At the DD-RSH-CAM level, a Sr dopant on an Al site (Sr_Al) in cubic AlSb (remark: not converged with the cell's size; spin-orbit coupling matters here, and is left out; this method missed its lab check) shows a donor level (+/0) above E_v of 0.12 eV and a donor level (+/0) below E_c of 1.67 eV.
At the RPBE//rev-vdW-DF2 level, the reaction CN* → C* + N* on Al/Cu-terminated η2-CuAl(001) (axes b < c < a) (remark: not checked against measurements) shows a ΔE of reaction with adsorbates at infinite separation of 1.09 eV.
According to DFT (r2SCAN), Cl at the Mo(110)/β-Si3N4(0001) coincidence interface (substituting for Mo on the interface plane, one solute atom per 1.05 nm², matched at 15:2 surface cells, rotated by 19.5°, Si3N4 strained by 3.6% and 1.5%) (remark: not checked against measurements; an idealized interface, with no sites tried inside the Si3N4; a lower structure may exist; a lower, rearranged form isn't counted; the solute relaxes over 1 Å off that site) has an E_seg relative to a substitutional site in bulk Mo (negative if bound) of -2.93 eV.
At the DFT (r2SCAN) level, the recoil ejection of HfF5 from the surface of reconstructed m-HfO2(001) (initially bare) with 8.5 per nm² of O→2 F substitutions (outward-normal kick to the whole HfF5 group incl. shared ligands, 1 Hf-O, 1 Hf-F and 5 F-Hf bonds to the surface, Hf 1.57 Å below the highest atom, 1.06 nm² cell, 0 K) shows an average QTAIM charge of the F atoms directly bonded to it before the impulse of -0.77 e, an average QTAIM charge of the Hf atoms directly bonded to it before the impulse of 2.70 e and an average QTAIM charge of the O atoms directly bonded to it before the impulse of -1.37 e.
According to rev-vdW-DF2, the band of the Si-O stretch of OH bonded to Si (mixed with the bend of OH bonded to Si; motion of the slab's own bonds; 5 modes per cell) at the reacting site before the step O-H* + HfCp(NMe2)3 → O-Hf(NMe2)3* + CpH on hydroxylated (101) face of α-cristobalite SiO2 with 4.9 OH nm⁻² present as single silanols (supercell cross-section 1.6 nm²) (remark: not checked against measurements) has an IR intensity per cell with the field normal to the surface of 320 km/mol.
At the DFT (LDA) level, a two-dimensional TaOCl2 monolayer with the NbOI2-type lattice (nonpolar reference, fully relaxed) (remark: not checked against measurements; it has no polar well) shows an energy referenced to the polar configuration of 0.0 meV per 8-atom cell.
At the r²SCAN+rVV10//rev-vdW-DF2 level, the reaction Ru(CH2CHCHCH2)(PhEt)* → Ru(CH2CHCCH2)(PhEt)* + H* on Ru(10-15) precovered with 11.8 H per nm² (1.69 nm² cell, PhEt: ethylbenzene) (remark: the same calculation in rev-vdW-DF2 missed its lab check on clean surfaces' barriers) shows a transition-state energy referenced to the vapor-phase reactant of -2.69 eV.
At the r²SCAN+rVV10 on rev-vdW-DF2 geometries level, an ordered monolayer of the carboxylic acid C7HF5O2 (R-COOH → RCOO* + ½ H2, R = pentafluorophenyl) on Ag(111) (clean surface) (molecular coverage 3.47 nm⁻², 2 per periodic cell) (remark: not checked against measurements) shows an average reaction energy per adsorbate (uncoated surface and gas as reference, negative = favourable) of -1.03 eV and a substrate work function before coating of 4.53 eV.
According to HSE06 + one-dimensional multiphonon theory, Ga on Si's site next to a vacancy of Si in 4H-SiC (P63mc) (on the hexagonal site of Si and the hexagonal site of Si, net spin 1 μB at charge 0 and 2 μB at charge -1, in a metastable form at charge -1) (remark: the same atoms are lower as another defect; may be a broken-symmetry spin state; the spin is unsure; the pair isn't bound at some charges; other routes probably dominate; such values missed their lab check badly, and real capture can be far faster) has a σ_p (direct multiphonon, 300 K, q = -1) of 4.3e-15 cm², a σ_p (direct multiphonon, 150 K, q = -1) of 6.7e-15 cm², a σ_p (direct multiphonon, 450 K, q = -1) of 4e-15 cm², a direct multiphonon rate coefficient for hole capture at T = 300 K into the defect with initial charge q = -1 of 3.9e-08 cm³/s and an E_a of the hole-capture cross-section σ_p(T) around 300 K (initial charge state q = -1) of -0.01 eV.
At the r²SCAN with a full core hole level, an O atom (of a hydroxyl; neighbours Ga at 1.84 Å (which has 4 O), In at 2.12 Å (5 O); H at 1.004 Å; 1.0 Å from the defect) at interstitial H (charge +1; as a hydroxyl; nearest metals Ga at 2.4 Å, In at 2.6 Å, Zn at 2.7 Å, Zn at 2.7 Å and Ga at 2.9 Å) in amorphous phase of InGaZnO4 (3 K/ps quench) (remark: such values missed their lab check; a learned potential made the glass) shows an O K-edge onset energy relative to that of the same atom in the defect-free cell of 2.74 eV and an O K-edge XANES centroid shift (same atom, with defect minus without) of 1.26 eV.
According to r²SCAN molecular dynamics, the recoil ejection of Si from the surface of pristine Si(100) in the p(2×2) buckled-dimer reconstruction after an uptake of 10.2 Cl atoms nm⁻² (kick along the outward normal to the Si atom and not to its ligands, which has 1 Si-Si and 3 Si-Cl bonds to the surface or its ligands and lies 1.03 Å below the highest atom, 1.18 nm² cell at 0 K, one trajectory after a recoil of 4.316 eV, the departing fragment being the kicked atoms with any ligands that hung on them, less any that have broken away) has a magnetization inside the outgoing fragment's atomic spheres at 50.89 fs of 0.53 Bohr magnetons.
At the ωB97X-D3(BJ) level, gas-phase ligand exchange between HfH3I and BH3 to form HfH4 and BH2I shows a r(Hf–I) of the reacting bond in the first reactant of 2.66 angstrom, a Mayer bond order (MBO) of the reactive Hf–I bond in the first reactant of 1.17, a Hirshfeld atomic charge on hafnium in reactant 1 of 0.66 e, a B–H bond length (reacting bond, second reactant) of 1.20 angstrom, a Mayer bond order of the reacting B-H bond in the second reactant of 0.98 and a Hirshfeld atomic charge q(B) in the second reactant of 0.18 e.
According to LAK on r²SCAN geometries, an In atom (with a share of the trapped electrons; neighbours O at 2.06, 2.08, 2.29, 2.29 and 2.55 Å; nearest metal In at 2.83 Å; 2.67 Å from the defect) at interstitial H (charge -1; as a hydroxyl; nearest metals Ga at 2.5 Å, In at 2.6 Å, In at 2.7 Å, Ga at 2.8 Å and In at 3.5 Å) in a-In-Ga-O (cation ratio In:Ga = 2:1) (remark: such values missed their lab check, which had only other elements; a learned potential made the glass; it may ionize in a larger cell; metals trap two of the electrons, and in HSE06 such forms are almost never as stable as charge +1) has a QCC C_Q for In-115 of 353 MHz and a quadrupolar asymmetry parameter η_Q of 0.62.
At the PBEsol on r²SCAN geometries level, Sn migration by the vacancy mechanism in TaN (P-6m2) (on N's site, paired with a vacancy of N) (remark: not checked against measurements; a structure wasn't relaxed in its final electronic state; activation energies built on it missed their lab check) shows a migration barrier within the (001) plane of 4.34 eV, an upper bound on the migration barrier for three-dimensional diffusion of 5.70 eV and a highest saddle-point energy for solute jumps, relative to the most stable solute–vacancy pair of 3.60 eV.
At the rev-vdW-DF2 level, Al(C2H5)F2* → Al(C2H5)F* + F* on D0₂₃-ZrAl3(110), Al-terminated (remark: this method puts whole depositions too far uphill) shows a ΔE of reaction with adsorbates at infinite separation of 0.24 eV.
According to PBE0-D3(BJ)/SMD//B3LYP-D4, the aqueous cleavage of the Ge-N bond of GeF3-NHGe(OH)3 (a cluster model of the oxidised surface of a nitride of Ge) by HCl (3 further explicit waters, etchant at 1 mol/L, its parts already together, associative path) (remark: this method missed its lab check; rough, as its top isn't a saddle) has a Gibbs free energy barrier at 25 °C (largest rise from the reactants or any preceding minimum) of 45.8 kJ/mol and a log10 of the per-bond transition state theory rate in s⁻¹ at 25 °C with 1 M preformed etchant complex of 4.8.
According to DFT (r2SCAN), a defect pair of an O monovacancy and an Y dopant on a Zr site (V_O–Y_Zr) in ordered Hf0.5Zr0.5O2 (Pc) (at an O site coordinated by 1 Hf and 2 Zr (mean distance 2.11 Å), magnetic moment 1 μB in charge state 0 and 0 μB in charge state -1, metastable configuration in charge state -1) (remark: the pair isn't bound at some charges) has a configuration-coordinate difference ΔQ between the q = 0 and q = -1 equilibrium geometries of 2.18 amu^½ Å and a ΔR_max between charge states 0 and -1 of 0.11 angstrom.
At the r²SCAN-D4/SMD//B3LYP-D4 level, the aqueous cleavage of the Si-O bond of Si(OH)3-OB(OH)3⁻ (a cluster model of borosilicate glass) by water (helped by NH3) (3 extra explicit H2O, [etchant] = 1 M, associative pathway) (remark: this method missed its lab check; in ωB97M-V/SMD it lies below a neighboring minimum, so is no barrier from that side) shows a ΔG‡(TS2, H transfer) measured from the separated reactants at 25 °C of 40.6 kJ/mol.
According to DFT (r2SCAN), Y migration by the vacancy mechanism in BN (F-43m) (path: the lowest for long-range travel, on B's site, paired with a vacancy of B, charge -3) (remark: not checked against measurements) has an E_m(ΔV/V_0 = -1.5%, hydrostatic strain) of 4.832 eV, an E_m(ΔV/V_0 = +1.5%, hydrostatic strain) of 4.760 eV, an E_m at -2% biaxial (001) in-plane strain, most favourable orientation of 4.957 eV, an E_m at +2% biaxial (001) in-plane strain, most favourable orientation of 4.705 eV, a minimum hopping barrier among orientations at ε = -1% under uniaxial stress σ ∥ [110] of 4.866 eV and a minimum hopping barrier among orientations at ε = +1% under uniaxial stress σ ∥ [110] of 4.653 eV.
According to ωB97M-V/SMD//B3LYP-D4, the aqueous silicon oxynitride etch step in which water breaks the Si-N bond of the model cluster Si(OSiH3)2(NH2)-NHSiH3 with the help of NH3 (3 extra explicit H2O, [etchant] = 1 M, associative pathway) (remark: this method missed its lab check) has a ΔG‡ of TS4 (H transfer) measured from the separated reactants at 25 °C of 49.5 kJ/mol, a ΔG_IM4 relative to the sum of the isolated reactants (adduct, T = 25 °C) of 27.7 kJ/mol, a Gibbs free energy at 25 °C of the fifth transition structure (breaking Si–N bond) referenced to the infinitely separated reactants of 30.5 kJ/mol and a Gibbs free energy of the product complex relative to the separated reactants at 25 °C of -17.6 kJ/mol.
According to rev-vdW-DF2//r²SCAN+rVV10, the etch step *NH2 + *NH → *N + NH3(g) (NH3 forming from NH2 and a neighbouring NH; once the site has reacted with 3 HBr) on bare (10-10) surface of GaN (supercell cross-section 0.99 nm²) (remark: not checked against measurements; a better way to the gas may need less; includes a rearrangement after desorption) has a desorption energy of the gas-phase product of 1.14 eV.
According to rev-vdW-DF2, Co(Me-amd)2 adsorbed on Co/Si-terminated CoSi(100) precovered with 2.6 Me-amd per nm² (1.56 nm² cell, Me-amd: N,N'-dimethylacetamidinate) (remark: the surface itself rearranges; the layer rearranges into a higher form than its reference, and a lower one may exist) has a maximum C-C bond length within the adsorbate of 1.52 angstrom.
According to transition-state theory on r²SCAN+rVV10, the reaction NH3(g) → NH2* + H* (dissociative adsorption; NH2 goes to the In atom and H to the As atom) at two bonded surface atoms (bare In and bare As) on clean (110) face of InAs (periodic surface cell, 1.57 nm²) (remark: this method missed its lab check on barriers) has a log10 of the gas-surface reaction rate in s⁻¹ per free site at a reactant gas pressure of 1 Torr and 400 °C of -3.7, a log10 of the gas-surface reaction rate in s⁻¹ per free site at a reactant gas pressure of 1 Torr and 550 °C of -2.4, a log10 of the gas-surface reaction rate in s⁻¹ per free site at a reactant gas pressure of 1 Torr and 700 °C of -1.5, a log10[k(400 °C)/s⁻¹], starting from the adsorbed state of -1.5, a log10[k(550 °C)/s⁻¹], starting from the adsorbed state of 1.2 and a log10[k(700 °C)/s⁻¹], starting from the adsorbed state of 3.1.
At the DFT (r2SCAN) level, SiGe (F-43m) with Zn on 1.56% of the Ge sites (3.7×10²⁰ cm⁻³) (ordered alloy, periodic array of neutral dopants, at the undoped r2SCAN lattice, no spin-orbit coupling) (remark: not checked against measurements) shows a band-unfolding weight on the Fermi surface of 53 %, a contribution of zinc orbitals to the band on the Fermi surface (FS) of 8.5 % and a projection of the pristine host band onto the atom the dopant replaces, at the Fermi surface of 0.9 %.